| crystal | symmetry | case | theory | remark | result |
|---|---|---|---|---|---|
| WAl₃ | Pm3̄m | lattice parameters set to TiAl₃ values | vdW-DF3-opt2 | - | electronic density of states near the Fermi level (within about 0.2 eV) 0.794 states/eV per atom; Fermi-surface average of vF 4.026 10⁵ m/s |
| Hg₃S₂Se | P4̄m2 | - | PBEsol | - | elastic modulus C44 23.06 GPa; Poisson's ratio from the Hill-averaged bulk and shear moduli 0.378; polycrystalline P-wave velocity 3.153 km s⁻¹; aggregate shear-wave velocity VS 1.395 km s⁻¹; Debye temperature from elastic constants 157.3 K |
| Zn3AsClI2 | Pm | - | PBEsol | - | Debye temperature from elastic constants 179.1 K |
| TiHfZr2 | Cmmm | - | r²SCAN | - | atomic volume 21.7 Å^3/atom |
| VAu | P4/nmm | 8 GPa | LDA | - | electronic density of states near the Fermi level (within about 0.2 eV) 1.366 states/eV per atom; Fermi-surface average of vF 2.048 10⁵ m/s; spin polarization around the Fermi energy 4.13 %; largest single-site spin moment (m_max) 0.179 μ_B |
| TiReS₂Te₂ | P3m1 | - | rVV10 | - | minimum optical phonon frequency ω_min at the Γ point (imaginary modes negative) 23.32 cm^-1 |
| BaAg2As2 | I4/mmm | on the lattice of BaAg2Si2 | HSE06 | without LO-TO splitting | top zone-centre optical mode 258 cm^-1 |
| Nb₂Ti₂CN | Pm | - | r²SCAN | - | average distance from the Nb site to its 3 nearest neighbors 2.179 Å |
| NbVWSi6 | Fmm2 | - | HSE06 | doubtful: it includes the strain energy of another functional's geometry | enthalpy of formation -0.43 eV atom⁻¹ |
| HfAuAl | F4̄3m | - | PET-OMat-S (machine-learned potential) | - | arithmetic mean of the Voigt and Reuss shear moduli 49.63 GPa; isotropic Young's modulus in the Voigt–Reuss–Hill (VRH) scheme 131.8 GPa; elastic modulus C11 183.0 GPa; elastic modulus C12 100.5 GPa; elastic modulus C44 56.14 GPa; Poisson's ratio from the Hill-averaged bulk and shear moduli 0.328 |
| RuPdGaAl | F4̄3m | - | MACE-MPA-0 (machine-learned potential) | without LO-TO splitting | top zone-centre optical mode 254 cm^-1 |
| MoV | Pm3̄m | - | PET-OMat-S (machine-learned potential) | - | enthalpy of formation -0.12 eV atom⁻¹ |